Simulation summary

At the PBEsol level, a 4-atom Ag cluster on bare rutile TiO2(110) (lowest form found, unreacted with the surface) (remark: the same calculation in r2SCAN+rVV10 missed its lab check; depends on the slab's thickness) shows an average adatom–adatom binding energy per atom of the cluster, isolated-adatom reference (positive = attractive) of 0.90 eV, a dissociation energy for loss of one atom as an isolated adatom of 0.73 eV, a ΔE per atom relative to bulk metal of 1.25 eV, a binding energy per atom relative to free atoms (positive = bound) of 1.83 eV and a reaction energy for dissociation into adsorbed fragments of 2 and 2 atoms of 0.59 eV.
According to transition-state theory on HSE06-D3(BJ)//r2SCAN+rVV10, the etch step (*O)SiF3 + Cl2(g) → *OCl + SiClF3(g) (Cl2 breaking the last Si-O back bond; once the site has reacted with 1 HF) on amorphous SiO2 slab terminated with OH at an areal density of 4.1 nm⁻² (at the Si atom initially coordinated to three F at 1.56, 1.57 and 1.58 Å and one O at 1.59 Å, breaking the 1.59 Å bond, 1.45 nm² supercell) (remark: r2SCAN+rVV10 missed its lab check on barriers; a lower path may exist; one patch of a glass that a learned potential made; one site of one small amorphous model; the surface is metastable, as it has a lower form) has a log base 10 of the number of barrier crossings per second per open site from the gas at 25 °C and 1 Torr of -56.0, a log base 10 of the number of barrier crossings per second per open site from the gas at 250 °C and 1 Torr of -31.2, a log base 10 of the number of barrier crossings per second per open site from the gas at 600 °C and 1 Torr of -17.8, a base-10 logarithm of the first-order rate constant in s⁻¹ for reaction of the adsorbed reactant at 25 °C of -51.3, a base-10 logarithm of the first-order rate constant in s⁻¹ for reaction of the adsorbed reactant at 250 °C of -24.3 and a base-10 logarithm of the first-order rate constant in s⁻¹ for reaction of the adsorbed reactant at 600 °C of -9.9.